DFT results

We ran r2SCAN meta-GGA on 211 MAX phase Ti$_{2}$AlC and found that its phonon-limited resistivity at 300 K along the best direction in r2SCAN, with any correction for spin-orbit coupling is 8.45 μΩ cm.